First-principles data

| Crystal | System | Functional | Remark | Stable charge state with the Fermi level at the VBM of orthorhombic Hf0.5Zr0.5O2 [e] | Stable charge state with the Fermi level at the CBM of orthorhombic Hf0.5Zr0.5O2 [e] |
|---|---|---|---|---|---|
| an O vacancy near the interface of orthorhombic Hf0.5Zr0.5O2(100) on amorphous SiO2 | 0.4 Å into the orthorhombic Hf0.5Zr0.5O2 from interface 2, at a site bonded to 1 Hf + 1 Zr | HISS | one site in one model; shallow levels aren't counted | 2 | 0.00 |